compound & space group & system & theory & remark & result \\
\hline
o-Hf$_{0.5}$Zr$_{0.5}$O$_{2}$(100) on a-SiO$_{2}$ & - & O atom (bonded to 1 Si at 1.61 Å, 1 Zr at 2.16 Å and 1 Hf at 2.60 Å; 3.0 Å from the defect's centre; 0.3 Å into the amorphous SiO2 from the interface) at an O vacancy with added Cl (charge -1; 0.6 Å into the orthorhombic Hf0.5Zr0.5O2 from the interface) in a stack & HSE06 ΔSCF & atoms' shifts narrowly missed their lab check; one small model of the interface; the alloy is an ordered stand-in & core-level O 1s binding-energy shift (relative to the same atom without the defect) -0.55 eV \\
Co on Mo's site beside a vacancy of Te in free-standing monolayer 2H-MoTe2 & - & - & rev-vdW-DF2 & its spin or shape changed in this method; such values missed their lab check & transition level above valence band (+2/+1) -0.39 eV; transition level below conduction band (+2/+1) 1.50 eV; transition level relative to the vacuum level (+2/+1) -5.47 eV \\
amorphous In-Ga-Zn oxide (In:Ga:Zn = 2:3:1) & - & O atom (bonded to 3 In; 3.01 Å from the defect) at an O vacancy holding one H (charge -1; as H on metal; the missing O was bonded to 1 In, 2 Ga and 1 Zn; nearest metals Ga at 1.6 Å, Ga at 1.8 Å, Zn at 2.5 Å, In at 2.8 Å and Ga at 3.3 Å) & HSE06 on r²SCAN geometries & such values missed their lab check; a learned potential made the glass; metals trap two of the electrons, and in HSE06 such forms are almost never as stable as charge +1 & quadrupole coupling C_Q of ¹⁷O 5.50 MHz \\
entrance complex for the RuH(PF$_{3}$)$_{4}$ + HCl abstraction channel of the gas-phase Cl + RuH$_{2}$(PF$_{3}$)$_{4}$ reaction & - & S = 1/2 & ωB97M-V//ωB97X-D3(BJ) & not checked against measurements & enthalpy at 298 K relative to the separated reactants -47.7 kJ/mol \\
atomic Cl adsorbed on Al/Cu-terminated θ-CuAl2(101) & - & - & detailed balance with unit sticking on RPBE//rev-vdW-DF2 & the same calculation in rev-vdW-DF2 missed its lab check on binding energies & log10 of the desorption rate constant in s⁻¹ (200 °C) -22.0; log10 of the desorption rate constant in s⁻¹ (300 °C) -15.7; log10 of the desorption rate constant in s⁻¹ (400 °C) -11.3 \\
nickel disilicide & Fm$\bar{3}$m, no. 225 & vacancy-mediated Pd diffusion, substitutional on the Si site, paired with V_Si & r²SCAN & not checked against measurements; a lower, disordered structure isn't counted; activation energies built on it missed their lab check & migration barrier (in all three dimensions) 1.78 eV; top of the highest hop in which the guest moves (above the lowest guest-vacancy pair) 1.78 eV \\
amorphous 1:3:2 indium-gallium-zinc oxide & - & O atom (neighbours Ga at 1.88 Å (which has 3 O), Ga at 1.88 Å (5 O), In at 2.13 Å (5 O); 3.28 Å from the defect) at an O vacancy holding one H (charge 0; as H on metal; the missing O was bonded to 2 Ga and 1 Zn; nearest metals Ga at 2.0 Å, Zn at 2.0 Å, Ga at 2.1 Å, Ga at 3.4 Å and Zn at 3.9 Å) & LAK on r²SCAN geometries & a learned potential made the glass; this form is never the stable one in HSE06 & net s spin on the atom (in its PAW sphere) 0.008 electrons; net p spin on the atom (in its PAW sphere) 0.046 electrons \\
amorphous indium gallium oxide with an atomic In:Ga ratio of 2:1 & - & O atom (bonded to 4 In at 2.11 to 2.53 Å), quenched sample no. 4, free of defects & LAK on r²SCAN geometries & such values missed their lab check; a learned potential made the glass & quadrupole coupling C_Q of ¹⁷O 2.52 MHz \\